First-principles data

crystal & symmetry & case & functional & remark & result & expt. \\
\hline
TiThGe3 & P63/mmc, hexagonal & (11-20)-oriented surface & DFT-r2SCAN & - & surface energy 1.27 J/m2 & - \\
Ca8C & Fm-3m, cubic & - & DFT-r2SCAN & - & volume 37.0 Å³/atom & - \\
InAlSe3 & P61 & - & DFT-HSE06 & - & calculated band gap 2.62 eV & - \\
WTiC2 & R-3m, rhombohedral & (10-14)-oriented surface & RPBE & - & adsorption energy of H by RPBE 0.09 eV; adsorption energy of N by RPBE 0.05 eV; adsorption energy of H less that of N by RPBE 0.05 eV & - \\
Fe2Ti3Si3 & P63/mcm, hexagonal & (0001)-oriented surface & DFT-r2SCAN & - & surface energy 2.09 J/m2 & - \\
Zn2Ba5 & C2/c, monoclinic & - & r2SCAN+rVV10 & - & energy of formation -0.08 eV/atom & - \\
DyK2Cl5 & Pnma, orthorhombic & - & r2SCAN+rVV10 & - & shear modulus 15 GPa; Young's modulus 37 GPa & - \\
m-zirconium oxide & - & Sb replacing Zr & r2SCAN, against HSE06's band edges & - & defect's donor level, below the conduction-band bottom 2.04 eV; defect's acceptor level, above the valence-band top 3.17 eV & - \\
Ga7Te10 & R32 & Sr on Ga's site & the study of a defect (r2SCAN+rVV10, against HSE06's band edges) & - & defect's formation energy in mid-gap, under the growth that favours it 0.93 eV & - \\
LaYSiO4CN2 & P21/c, monoclinic & - & DFT-HSE06 & - & calculated least direct gap 5.30 eV & - \\
GaRh4Sc3 & R-3m, rhombohedral & (01-18)-oriented surface & the study of adsorption in HSE06 (starting from r2SCAN's structures) & - & adsorption energy of O by HSE06 -1.838 eV & - \\
GaMg2SbN4 & Pmn21, orthorhombic & start: r²SCAN & GW (G0W0 from r2SCAN) & - & calculated band gap 3.00 eV & - \\
LaV3O9 & P21/m & N on O's site & r2SCAN, against HSE06's band edges & - & defect's classical barrier to capture 0.63 eV; peak energy of the acceptor's emission 1.52 eV & - \\
walstromite (Ca2BaSi3O9) & - & - & DFT-r2SCAN & - & shear modulus 44 GPa; Young's modulus 113 GPa & - \\
Ge3As2Se6 & R-3m, rhombohedral & (0001)-oriented surface & r2SCAN+rVV10 & the crystal distorts in a learned potential & semilocal electron affinity 4.45 eV; semilocal ionisation energy 4.82 eV & - \\
Bi3InTa12O36 & Cm & (010) surface & DFT-r2SCAN & - & surface energy 1.26 J/m2 & - \\
calcium metagermanate (CaGeO3) & Cmcm, orthorhombic & - & DFT-r2SCAN & - & density 5.13 g/cm³; energy above competing phases 99 meV/atom; cohesive energy 5.31 eV/atom & CaGeO3 (perovskite, Pnma): density 5.17 g/cm³ \\
NbErN2 & Pnma, orthorhombic & - & DFT-r2SCAN & 4f moments left out & net moment 0.00 μB/atom & - \\
rocksalt lead(II) telluride & - & (100)-oriented surface & DFT-r2SCAN & - & surface energy 0.19 J/m2 & - \\
HfCd7In16Ge8As32 & I-42m & - & DFT-HSE06 & - & calculated band gap 0.00 eV & - \\
Ca5Ga6O14 & Cmc21 & - & DFT-HSE06 & - & energy of formation -2.45 eV/atom & - \\
MgSrH4 & Cmc21, orthorhombic & - & DFT-r2SCAN & - & shear modulus 29 GPa; Young's modulus 70 GPa & - \\
Cu7Y2 & R-3m, rhombohedral & (10-11)-oriented surface & DFT-r2SCAN & - & work function 3.21 eV & - \\
WCd8Hg7Se8S8 & P1, triclinic & - & r2SCAN+rVV10 & - & largest atomic moment 1.35 μB; magnetisation 0.00 T; size of the spin polarisation at Fermi level 0.00 %; lead of parallel spins over the best other order -15 meV per magnetic atom & - \\
HgIn2S4 & Fd-3m & - & DFT-r2SCAN & - & energy of formation -0.64 eV/atom & - \\
α-Sr2VO4 & I4/mmm & - & DFT-r2SCAN & - & elongation of the equilibrium shape 1; flatness of the equilibrium shape 1.27; mean surface energy of the equilibrium shape 0.943 J/m²; formation energy of a 5 nm particle -2.942 eV per atom; sphericity of the equilibrium shape 0.91 & - \\
Ir5Y2B4 & Fmmm, orthorhombic & (133)-oriented surface & DFT-PBEsol & - & work function 4.40 eV & - \\
Li3Cu8 & P-1 & (10-1) surface & DFT-r2SCAN & - & surface energy 1.14 J/m2 & - \\
Ga2Mo2C & P63/mmc, hexagonal & - & r2SCAN, for its lowest face & - & surface energy 1.59 J/m²; work function 4.28 eV & - \\
stannic bromide (SnBr4) & P21/c, monoclinic & - & r2SCAN+rVV10 & - & bulk modulus 8 GPa & - \\
GaHf4N2 & Cmcm, orthorhombic & - & DFT-r2SCAN & - & shear modulus 104 GPa; Young's modulus 266 GPa & - \\
AlZnAsS & Pmn21, orthorhombic & - & DFT-r2SCAN & - & energy of formation -0.81 eV/atom & - \\